Within rev-vdW-DF2, Al(N(CH3)2)3 adsorbed on Al/Sc-terminated Al3Sc(111) precovered with 3.4 N(CH3)2 per nm² (2.03 nm² of surface per periodic cell) is found to have a total net Bader charge summed over the adsorbate atoms of 0.00 e, a work-function difference between the surface with and without the adsorbate of 0.00 eV and a highest unscaled harmonic adsorbate frequency ω_max of 3009 cm-1.
Within optB88-vdW//rev-vdW-DF2, WOF4* → WF4* + O* on tetragonal WSi2(112), Si-terminated, 3.2 N(CH3)2 nm⁻² precoverage (1.24 nm² of surface per periodic cell) (remark: the same calculation in rev-vdW-DF2 missed its lab check on clean surfaces' barriers; the barrier may be too high, as the path starts above the reactants' lowest state; the surface itself rearranges; a lower path, on which other bonds change too, may exist; only an estimate, as no saddle converged; the clean surface's value is doubtful; further bonds break past the saddle) is found to have a change in transition-state energy from the clean surface, with both energies relative to the gas of -0.75 eV.
Within RPBE//rev-vdW-DF2, the reaction Rh(EtCp)(CO)2* → Rh(CO)2* + (EtCp)* on Rh(111) precovered with 1.3 (EtCp) per nm² (1.57 nm² cell) (remark: only an estimate, as no saddle converged; the clean surface's value is doubtful) is found to have a change in transition-state energy from the clean surface, with both energies relative to the gas of 1.13 eV.
The band of the bend of OH bonded to Si (mixed with the Si-O stretch of OH bonded to Si; motion of the slab's own bonds; one mode per cell) at the reacting site before the step O-H* + GaMe3 → O-GaMe2* + CH4 on α-cristobalite SiO2(101) with a single-silanol density of 4.9 nm⁻² (cell covering 1.6 square nanometres) was studied in rev-vdW-DF2 (remark: such values missed their lab check in r2SCAN+rVV10), where its harmonic frequency ω equals 976 cm-1.
Ti on Si's site near the interface of SiO2 on Si(001) (model 3) (1.6 Å into the amorphous SiO2 from interface 2, at a site bonded to 4 O, Fermi level at the VBM of Si, against hcp Ti and Si) was studied in HSE06 (remark: one site in one model; a hybrid's energy for a metal is a doubtful reference; not checked against measurements), where its E_f (q = 0) equals -0.78 eV.
Within PBE0-D3(BJ) on r²SCAN+rVV10 geometries, the reaction Hf-O + HCl → Hf-Cl + H-O of one molecule with one Hf-O bond in amorphous Hf2Si2O5N2 network (at one 2.02 Å bond picked for a low transition state, with the attacked Hf bonded to 3 O and 2 N, and the leaving O to 1 Si and 1 Hf at an angle of 104° to the bond) (remark: not checked against measurements; a learned potential made the glass; the search is unsure in glasses with a metal) is found to have an encounter complex energy relative to the infinitely separated molecule and glass of 0.14 eV.
A tin-on-tellurium substitution (Sn_Te) in cubic ZnTe (charge state -2, free-carrier scattering neglected, defect concentration 1 × 10²⁰ cm⁻³) was studied in HSE06 (partly with r²SCAN force constants) + T-matrix and Boltzmann transport (remark: the same calculation in r2SCAN missed its lab check on dopants that give free carriers; the defect's scattering is probably a little low; the change in the bonds probably reaches beyond the atoms calculated), where its mean phonon-defect scattering rate at 0.5 THz (force-constant perturbation only) equals 0.078 ns⁻¹, its mean phonon-defect scattering rate at 1 THz (force-constant perturbation only) equals 3.4 ns⁻¹, its mean phonon-defect scattering rate at 1.5 THz (force-constant perturbation only) equals 83 ns⁻¹ and its mean phonon-defect scattering rate at 2 THz (force-constant perturbation only) equals 56 ns⁻¹.
Within HSE06, a defect pair of an aluminum-on-hafnium substitution and a sulfur-on-oxygen substitution (Al_Hf–S_O) in monoclinic HfO2 in P2_1/c (charge 0, spin 1/2, on the O site with 3 Hf at a mean 2.08 Å, about C1 symmetry, nucleus: Hf with 6 O at 2.04 to 2.24 Å and 1 S at 2.71 Å, 2.71 Å from the atom with the most spin) (remark: this charge is never the stable one; the isotropic part lacks core polarization) is found to have an isotropic hyperfine coupling constant of ¹⁷⁷Hf of 38.7 MHz and an axial part (A∥ − A_iso)/2 of the ¹⁷⁷Hf hyperfine tensor of 7.78 MHz.
Within HSE06, Au on Si's site next to Bi on Si's site in diamond cubic Si in Fd-3m (net spin 0 μB at charge 0 and 1 μB at charge -1) (remark: the spin is unsure) is found to have a (0/-1) level relative to the valence band maximum of 0.72 eV and a (0/-1) level's depth below the conduction band minimum of 0.42 eV.
Within r²SCAN, O-deficient site (V_O) with 2 H added, close to the a-Al2O3/a-SiO2 interface (in the amorphous Al2O3, 5.2 Å away from interface 1) (remark: one site in one model; one charge is only metastable; the glass itself may hold the carrier; the passivant doesn't stay bonded at the defect; includes a wider rearrangement of the stack; an unsure charge correction; the same calculation in HSE06 missed its lab check) is found to have an ε(+3/+2) − E_VBM, a-Al2O3 of -0.31 eV.
gaseous HfCl(OMe)2 (name: chlorodimethoxohafnium) was studied in binary-encounter-Bethe (BEB) theory on G0W0 levels//ωB97X-D3(BJ) (remark: not checked against measurements), where its total cross section for ionization by electron impact at 50 eV equals 17.0 Å², its total cross section for ionization by electron impact at 70 eV equals 18.0 Å², its total cross section for ionization by electron impact at 100 eV equals 17.5 Å², its total cross section for ionization by electron impact at 200 eV equals 14.0 Å², its total cross section for ionization by electron impact at 500 eV equals 8.29 Å² and its total cross section for ionization by electron impact at 1000 eV equals 5.04 Å².
W on In's site next to interstitial O in InGaZnO4 in P2/m (with its cations ordered, on the In site with 6 O neighbours at a mean 2.19 Å, net spin 0 μB at charge +3 and 1 μB at charge +2, in a metastable form at charge +3) was studied in r²SCAN (remark: one charge is never the lowest (negative U); such values missed their lab check), where its effective vibrational energy ħΩ of the charge +3 state along the +3/+2 configuration coordinate equals 30 meV and its effective vibrational energy ħΩ of the charge +2 state along the +3/+2 configuration coordinate equals 25 meV.
Within PBEsol, Hf0.5Zr0.5O2 in the polar orthorhombic Pca2_1 structure with Gd replacing 12.5% and Si replacing 6.25% of the cations, charge-balanced by vacancies on 3.12% of the O sites (cell and ions relaxed to zero stress, single Hf13Zr13Gd4Si2O62 SQS cell) (remark: not checked against measurements; a more distorted form of the stress-free polar phase is lower) is found to have a Hill bulk modulus, BH of 182 GPa and an isotropic aggregate shear modulus, (GV + GR)/2 of 81 GPa.
An O atom (bonded to Ru, and to Pt of the surface; one of 3 alike) of intact adsorbed RuO4 on clean Pt(111) (θ = 0.94 nm⁻²) was studied in r²SCAN ΔSCF on r²SCAN+rVV10 geometries (remark: its lab check passed, but had no case like this), where its binding energy of the O 1s photoemission line (zero at the Fermi level, calibrated using one measured line) equals 529.66 eV.
Within r²SCAN+rVV10//rev-vdW-DF2, IrCl3 adsorbed on Ir(111) already carrying 9.7 O adatoms per square nanometre (1.03 nm² of surface per periodic cell) (remark: the same calculation in rev-vdW-DF2 missed its lab check on clean surfaces; the layer rearranges into a higher form than its reference, and a lower one may exist; the search may have missed a lower arrangement of the layer) is found to have a surface binding energy of the adsorbate, Eb (negative if bound) of -3.10 eV.
Interstitial Cr in Ni2Si in Pnma was studied in r²SCAN (remark: not checked against measurements; it pushes an atom of Ni off its site), where its Cr defect formation energy (reference: elemental bulk Cr) equals 3.75 eV.